First-principles data

## tetragonal PtPd<sub>6</sub>Cu (P4/mmm)
DFT (r2SCAN) results
average DOS within approximately ±0.2 eV of the Fermi level: 1.632 states/eV per atom